Task: estimate the rev-vdW-DF2 result for the band of the O-H stretch of weakly hydrogen-bonded OH bonded to Si (the lower in wavenumber of 2 such; 4 modes per cell) on hydroxylated (101) face of α-cristobalite SiO2 with 4.9 OH nm⁻² present as single silanols (1.6 nm² cell).
Answer: average bond length for the stretching mode 0.981 Å